beta-Ga2O3 (C2/m), interstitial Zn, charge +2, no free-carrier scattering, 1e20 defects/cm³ | r2SCAN + T-matrix and Boltzmann transport (remark: this method missed its lab check on dopants that give free carriers; the defect's scattering is probably a little low) | mean phonon-defect scattering rate τ⁻¹ at a frequency of 1.5 THz 8.2 ns⁻¹ | mean phonon-defect scattering rate τ⁻¹ at a frequency of 2 THz 54 ns⁻¹ | mean phonon-defect scattering rate τ⁻¹ at a frequency of 3 THz 170 ns⁻¹ | mean phonon-defect scattering rate τ⁻¹ at a frequency of 4 THz 160 ns⁻¹ | mean phonon-defect scattering rate τ⁻¹ at a frequency of 6 THz 150 ns⁻¹
bixbyite In2O3, Ru dopant on an In site, In site of S6 symmetry, q = +2, 3 unpaired e⁻, no free-carrier scattering, nd = 1×10²⁰ cm⁻³ | r2SCAN + T-matrix and Boltzmann transport (remark: this method missed its lab check on dopants that give free carriers; the defect's scattering is probably a little low; leaves out scattering by the defect's spin or reorientation; the change in the bonds probably reaches beyond the atoms calculated) | mean phonon-defect scattering rate τ⁻¹ at a frequency of 0.5 THz 0.016 ns⁻¹ | mean phonon-defect scattering rate τ⁻¹ at a frequency of 1 THz 0.24 ns⁻¹ | mean phonon-defect scattering rate τ⁻¹ at a frequency of 1.5 THz 1.3 ns⁻¹ | mean phonon-defect scattering rate τ⁻¹ at a frequency of 2 THz 5.1 ns⁻¹ | mean phonon-defect scattering rate τ⁻¹ at a frequency of 3 THz 38 ns⁻¹ | mean phonon-defect scattering rate τ⁻¹ at a frequency of 4 THz 65 ns⁻¹
4H-SiC (P63mc), Nb dopant on a Si site, quasicubic silicon position in the 4H lattice, net charge -1, 2 unpaired e⁻, defect conc. 1 x 10^20 cm^-3, free-carrier scattering not included | r2SCAN + T-matrix and Boltzmann transport (remark: this method missed its lab check on dopants that give free carriers; the defect's scattering is probably a little low; leaves out scattering by the defect's spin or reorientation; rough, as its electronic state depends on the k-points) | mean phonon-defect scattering rate τ⁻¹ at a frequency of 2 THz 1.0 ns⁻¹ | mean phonon-defect scattering rate τ⁻¹ at a frequency of 3 THz 21 ns⁻¹ | mean phonon-defect scattering rate τ⁻¹ at a frequency of 4 THz 220 ns⁻¹ | mean phonon-defect scattering rate τ⁻¹ at a frequency of 6 THz 120 ns⁻¹ | mean phonon-defect scattering rate τ⁻¹ at a frequency of 8 THz 87 ns⁻¹ | mean phonon-defect scattering rate τ⁻¹ at a frequency of 12 THz 89 ns⁻¹
ZnInGaO4 (R3m), Au on In's site, ordered model, charge +2, no free-carrier scattering, 1e20 defects/cm³ | r2SCAN + T-matrix and Boltzmann transport (remark: this method missed its lab check on dopants that give free carriers; the defect's scattering is probably a little low; the change in the bonds probably reaches beyond the atoms calculated; the real, disordered material conducts heat much less well) | mean phonon-defect scattering rate τ⁻¹ at a frequency of 0.5 THz 0.039 ns⁻¹ | mean phonon-defect scattering rate τ⁻¹ at a frequency of 1 THz 0.57 ns⁻¹ | mean phonon-defect scattering rate τ⁻¹ at a frequency of 1.5 THz 3.1 ns⁻¹